DFT results

When ordered H₂Mg₀.₅Zn₀.₅O₂ (C2/m) is calculated with PBE+D3(BJ), the ⟨dNN⟩ (Zn site, 6-fold coordination) is 2.133 Å.
When ordered ZnSnS₁.₅Se₀.₅ (Pm) is calculated with DFT-PBEsol, the ⟨dNN⟩ (Zn site, 6-fold coordination) is 2.688 Å.
When Zn₂SiMoO₇ (Cm) is calculated with DFT-PBEsol, the ⟨dNN⟩ (Zn site, 6-fold coordination) is 2.155 Å.
When Pt2ZnCoO4 (P2/m) is calculated with DFT-PBEsol, the ⟨dNN⟩ (Zn site, 6-fold coordination) is 2.014 Å.